* Al7BN8 (Cm, #8), W dopant on a B site (W_B), ordered alloy: HSE nearest-neighbour W–N distance, charge state 0 2.05 Å, off-center distance of the W dopant, charge state 0 0.28 Å, nearest-neighbour W–N distance, charge state -1 2.14 Å, off-center distance of the W dopant, charge state -1 0.29 Å, nearest-neighbour W–N distance, charge state -3 2.14 Å, off-center distance of the W dopant, charge state -3 0.27 Å
* Si2CN4 (Aea2), W on C's site: r²SCAN nearest-neighbour W–N distance, charge state -4 1.81 Å, off-center distance of the W dopant, charge state -4 1.57 Å